| Crystal | Case | Method | Remark | Barrier height for polarization switching [meV per formula unit] |
|---|---|---|---|---|
| wurtzite Al₀.₇₅Sc₀.₂₅N doped with 2.08% Lu on the cation sites | unstressed, one Al₃₅Sc₁₂LuN₄₈ SQS, uniform polarity inversion across the flat-layer hexagonal state | HSE06 on r²SCAN+rVV10 geometries | not checked against measurements | 117.2 |
| polar Pca2₁ HfO₂ containing Bi on 12.5% of cation sites together with compensating O-site vacancies on 3.12% of O sites | zero pressure, single Hf₂₈Bi₄O₆₂ SQS realization, lowest switching path found with all atoms free to move independently, 32 f.u. | r2SCAN | not checked against measurements | 32.3 |
| polar orthorhombic (Pca21) Hf0.5Zr0.5O2 with Er on 12.5% of the cation sites and compensating vacancies on 3.12% of the O sites | stress-free, one quasi-random Hf14Zr14Er4O62 cell, uniform polarization reversal with the polar and spacer layers swapping roles | HSE06 on r²SCAN+rVV10 geometries | not checked against measurements | 38.1 |
| polar orthorhombic (Pca21) Hf0.25Zr0.75O2 with Ce on 3.12% of the cation sites | stress-free, one quasi-random Zr24Hf7CeO64 cell, lowest unconstrained path found for polarization reversal in 32 formula units | PBEsol | not checked against measurements; its saddle is one of uniform reversal | 41.0 |